Simulation summary

compound	space group	system	theory	result
Co2 Si2 Zr1	I4/mmm, No. 139	r2SCAN-optimized geometry	DFT (r2SCAN)	G/A (ballistic) across (001) 0.734 ×10¹⁵ S/m²; G/A (ballistic) across (100) 0.497 ×10¹⁵ S/m²; G/A (ballistic) across (110) 0.480 ×10¹⁵ S/m²; G/A (ballistic) across (101) 0.535 ×10¹⁵ S/m²; G/A (ballistic) across (111) 0.509 ×10¹⁵ S/m²
ScGe2	Cmcm	r2SCAN structure, axes c < a < b	LAK	G/A (ballistic) across (001) 0.698 ×10¹⁵ S/m²; G/A (ballistic) across (100) 0.595 ×10¹⁵ S/m²; G/A (ballistic) across (010) 0.441 ×10¹⁵ S/m²; G/A (ballistic) across (110) 0.589 ×10¹⁵ S/m²; G/A (ballistic) across (101) 0.626 ×10¹⁵ S/m²; G/A (ballistic) across (011) 0.694 ×10¹⁵ S/m²